Simulation summary

SiMe3(OMe) adsorbed on dried amorphous SiO2, with strained, exposed Si and 1.4 free OH per nm², coverage 0.69 per nm², intact by RPBE-D3//r2SCAN+rVV10 (remark: the same calculation in r2SCAN+rVV10 missed its lab check; one small patch, and a learned potential made the glass; the surface is metastable, as it has a lower form) -> adsorbate binding energy Eb (more negative = stronger binding) -1.27 eV
HNEtMe adsorbed on amorphous Al2O3 with 7.2 OH per nm², coverage 0.90 per nm², intact by ωB97M-V//r2SCAN+rVV10 (remark: not checked against measurements; one small patch, and a learned potential made the glass; the surface is metastable, as it has a lower form) -> adsorbate binding energy Eb (more negative = stronger binding) -1.55 eV